Computed values

* rutile-type TiO2(110) slab with 2.6 HBr per nm² adsorbed on its originally bare surface, removal of one surface atom as H2O(g), surface area of 1.15 nm² per cell: RPBE//r2SCAN+rVV10 (remark: not checked against measurements; an upper bound; sensitive to the slab's thickness) lowest-energy removal cost among the sites examined, any ligands taken off the surface 1.08 eV